Within GGA-PBEsol, neutral silicon on the molybdenum site in MoGeSi [I4mm, tetragonal] (27-atom supercell, elemental reference states) is found to have an E_form of 4.53 eV. Within PW91, the neutral hydrogen interstitial in gallium oxide [P1̄, triclinic] (30-site supercell, μ_Ga at the Ga-rich limit) (remark: doubtful: it includes the strain energy of another functional's geometry) is found to have an E_form of 1.05 eV. Within PBE+D3(BJ), a neutral vacancy on the selenium sublattice in ordered ZrS₁.₅Se₀.₅ [P3m1, trigonal] (24-atom supercell, elemental reference states) is found to have an E_form of 3.35 eV. A neutral Al vacancy (site 4 of 4) in Ti2NbAl9 [P-1] (24-atom cell, from the pure elements) was studied in revPBE (remark: doubtful: it includes the strain energy of another functional's geometry), where its E_form equals 2.25 eV. Within GGA-PBE, a neutral Hg vacancy in CdHgS2 [P-4m2] (32-atom cell, from the pure elements) (remark: doubtful: it includes the strain energy of another functional's geometry) is found to have an E_form of 2.52 eV. A neutral vacancy on the magnesium sublattice in Mg₃Sb₂P₄ [P4̄3m, cubic] (36-atom supercell, elemental reference states) was studied in GGA-PBEsol, where its E_form equals 2.09 eV. Neutral gallium on the lutetium site in ordered LuAl₀.₅Ga₀.₅B₄ [Amm2, orthorhombic] (24-atom supercell, elemental reference states) was studied in r²SCAN, where its E_form equals 5.22 eV. Neutral lead on the germanium site (site 2 of 2) in Ge₂PbC₃ [P3m1, trigonal] (24-atom supercell, elemental reference states) was studied in r²SCAN, where its E_form equals 1.73 eV.